DFT results

Q: What does DD-r2SCAN give for an osmium substitutional on hafnium in baddeleyite-type HfO2 (total magnetic moment 1 μB for q = +3 and 2 μB for q = +2) (remark: such values missed their lab check)?
A: The emission FWHM at 0 K for electron capture in charge state +3 is 0.51 eV.